First-principles data

Calculations on NMe3 adsorbed on Mo(110), with half a layer of O in threefold hollows (2×1) (coverage 0.89 per nm², intact) with r2SCAN+rVV10 yield a total Bader charge summed over the adsorbate atoms, net of nuclear charge of 0.12 e and a change in surface work function due to the adsorbate of -0.98 eV.

With ωB97M-V//ωB97X-D3(BJ), we obtain for the gas-phase dissociation SnMe2(vinyl)⁻ → SnMe2⁻ + C2H3 (remark: not checked against measurements) a 0 K dissociation energy of 3.00 eV.

Calculations on atomic N adsorbed on hydroxylated wurtzite ZnO(10-10), with 3.0 terminal OH, 3.0 bridging OH and 3.0 H2O per nm² (coverage 0.75 per nm², reacted: NO (with O from the surface, on Zn)) with rev-vdW-DF2//r2SCAN+rVV10 (remark: not checked against measurements; other products may be lower) yield an energy change on reactive adsorption of the gas-phase molecule (negative if exothermic) of -1.66 eV.

Calculations on rhombohedral InGaZnO4 (R3m) with Sn substituting for 11.1% of the In (1.4×10²¹ dopants per cm³) (crystal with Ga and Zn in separate layers, periodic array of neutral dopants, at the undoped r2SCAN lattice, no spin-orbit coupling) with TASK on r2SCAN geometries (remark: not checked against measurements) yield a Fermi energy EF above the conduction-band minimum (CBM) of 1.240 eV.

Calculations on the reaction Si-N + H2 → Si-H + H-N of one molecule with one Si-N bond in non-crystalline SiBCN with 8 atom % H (represented by Si28B24N54C8H10) (at one 1.97 Å bond picked for a low transition state, with the attacked Si bonded to 4 N, and the leaving N to 1 B and 3 Si at angles of 82°, 106° and 126° to the bond) with r2SCAN+rVV10 (remark: this method missed its lab check on reaction energies; the glass is a bond-switching model; this glass's gap and easiest reactions may be those of defects) yield a Gibbs free energy of reaction at 25 °C with each gas at 1 bar of 0.59 eV, a Gibbs free energy of reaction at 400 °C with each gas at 1 bar of 1.12 eV and a Gibbs free energy of reaction at 900 °C with each gas at 1 bar of 1.87 eV.

Calculations on the band of the symmetric C-H stretch of CH3 bonded to N (one mode per cell) at the reacting site after the step N-H* + SiMe2(NMe2)2 → N-SiMe(NMe2)2* + CH4 on NH2/NH-terminated β-Si3N4(0001) (6.0 NH2 nm⁻², 6.0 NH nm⁻²) (1.5 nm² cell) with GGA-PBEsol (remark: such values missed their lab check in r2SCAN+rVV10; the product may have lower forms) yield a harmonic vibrational wavenumber ν̃ of 2861 cm⁻¹.

Calculations on an isolated pair of neutral He and Mo atoms (lowest electronic state found, relative to the separate atoms) with scalar-relativistic MP2 (remark: not checked against measurements) yield a pair potential V(r) at r = 2.2 Å of 0.413 eV, a pair potential V(r) at r = 2.4 Å of 0.266 eV, a pair potential V(r) at r = 2.6 Å of 0.169 eV, a pair potential V(r) at r = 2.8 Å of 0.106 eV and a pair potential V(r) at r = 3 Å of 0.064 eV.

With RPBE, we obtain for In at the Σ3 (111)[1-10] symmetric tilt grain boundary in fcc Cu (one solute atom per 0.66 nm²) (remark: the same calculation in r2SCAN missed its lab check) a lowest segregation energy, referenced to a substitutional site in bulk Cu (negative values favour segregation) of 0.01 eV.

Calculations on an O atom (bonded to 2 In and 2 Zn; 3.14 Å from the defect) at interstitial H (charge +1; as a hydroxyl; nearest metals In at 2.5 Å, Ga at 2.5 Å, Zn at 2.5 Å, In at 2.5 Å and In at 3.0 Å) in InGaZnO4 (amorphous) with r²SCAN (remark: not checked against measurements; a learned potential made the glass; without the cell's charged background, about 0.2 eV higher per unit of positive charge; with the core hole its sign may differ) yield an initial-state O 1s core-level binding energy shift relative to the O average in the defect-free film of 0.56 eV and an O 1s binding energy shift without final-state effects, relative to the same atom in the absence of the defect of 0.49 eV.

With HSE06 on r2SCAN geometries, we obtain for a Zn atom (neighbours O at 1.96, 1.98, 2.06 and 2.06 Å; nearest metal Zn at 3.08 Å; 2.13 Å from the defect) at an O vacancy (charge +2; the missing O was bonded to 1 In, 1 Ga and 2 Zn; nearest metals Zn at 1.7 Å, Zn at 2.1 Å, Ga at 2.3 Å, In at 2.7 Å and Zn at 3.1 Å) in amorphous In-Ga-Zn-O (In:Ga:Zn = 1:1:4) (remark: such values missed their lab check; a learned potential made the glass) a ⁶⁷Zn NQCC (C_Q) of 26.3 MHz and an EFG asymmetry parameter η of 0.24.

With r²SCAN, we obtain for Si on Ga's site next to interstitial H in wurtzite GaN (P63mc) (charge 0, Cs symmetry, atom: the defect's Si, with 1 H and 4 N as neighbours) a largest wavenumber from the one-atom partial Hessian (rest of the lattice frozen) of 524 cm⁻¹, a single-atom vibrational frequency along the axis of intermediate stiffness with all other atoms frozen of 516 cm⁻¹ and a lowest vibrational wavenumber from the single-atom partial Hessian (all other atoms frozen) of 438 cm⁻¹.

With r2SCAN-D4/SMD//B3LYP-D4, we obtain for the aqueous cleavage of the Si-O bond of SiH(OH)2-OSiH3 (a cluster model of hydrogen silsesquioxane) by acid hydrolysis with H3O⁺ (3 further explicit waters, etchant at 1 mol/L, associative path) (remark: this method missed its lab check; the change with temperature is unreliable; probably too high, as the hydronium must stay beside the bond) a common logarithm of the transition-state theory (TST) rate per bond per second in 1 molar etchant at 80 °C of -0.5 and a common logarithm of the transition-state theory (TST) rate per bond per second in 1 molar etchant at 160 °C of 0.1.

With r2SCAN+rVV10, we obtain for ZrCl4 on the bare (110) surface of rutile TiO2 (coverage 0.87 per nm², intact) (remark: at best metastable, as a reacted form is lower in r2SCAN+rVV10) a deformation energy of the surface of 2.46 eV, an energy cost of distorting the adsorbate from its free geometry to its adsorbed geometry of 3.21 eV, an interaction energy of the deformed adsorbate and surface of -7.94 eV, a ΔEc,nl on adsorption (nonlocal dispersion term) of -0.65 eV, a change in zero-point vibrational energy on adsorption of 0.04 eV and a maximum adsorbate vibrational wavenumber (harmonic approximation) of 388 cm⁻¹.

Calculations on an In atom (bonded to 6 O; 3.51 Å from the defect) at an O vacancy holding one H (charge +1; as H on metal; the missing O was bonded to 3 In and 1 Zn; nearest metals In at 2.0 Å, In at 2.2 Å, Zn at 2.2 Å, In at 2.7 Å and In at 3.5 Å) in amorphous In-Ga-Zn oxide (In:Ga:Zn = 5:1:3) with LAK on r2SCAN geometries (remark: such values missed their lab check, which had only other elements; a learned potential made the glass) yield a ¹¹⁵In nuclear quadrupole coupling constant (C_Q) of -229 MHz.

With r2SCAN+rVV10//rev-vdW-DF2, we obtain for the reaction Rh(EtCp)(cod)(g) + 9/4 (CH3)3CNH2(g) → Rh(s) + 87/8 C2H4(g) + 9/4 HCN(g) (cod: 1,5-cyclooctadiene) (remark: this method missed its lab check, putting depositions too far uphill) a reaction energy (electronic) of 13.07 eV, a ΔG at 200 °C with each gas at 1 bar of 3.99 eV, a ΔG at 300 °C with each gas at 1 bar of 2.31 eV and a ΔG at 400 °C with each gas at 1 bar of 0.65 eV.

With ωB97X-D3(BJ), we obtain for the reactant complex of the gas-phase ligand exchange Rh(Me-amd)(CO)2 + BH3 → RhH(CO)2 + BH2N(C(CH3)(NCH3))(CH3) (singlet; Me-amd: N,N'-dimethylacetamidinate) a distance between the Rh and N atoms whose bond is broken in the reaction of 2.08 Å, a Mayer bond order of the reaction's scissile Rh–N bond of 0.70, a distance between the B and H atoms whose bond is broken in the reaction of 1.22 Å, a Mayer bond order of the reaction's scissile B–H bond of 0.93, a d(Rh–H) for the bond formed by the reaction of 2.94 Å and a Mayer bond order of the new Rh–H bond made by the reaction of 0.00.